| Compound | Space group | Case | Functional | Remark | Isotropic ¹⁰⁷Ag hyperfine coupling a [MHz] | Axial ¹⁰⁷Ag hyperfine coupling b (A∥ = a + 2b) [MHz] |
|---|---|---|---|---|---|---|
| wurtzite ZnO | P63mc | Ag on Zn's site next to Al on Zn's site, charge +1, spin 1/2, about C1 symmetry, nucleus: Ag with 4 O at 2.10 to 2.40 Å, part of the defect and with the most spin | PBEsol on HSE06 geometries | transition-metal guests' couplings missed their lab check; the orbital term is left out, and may be large | 37.2 | 20.0 |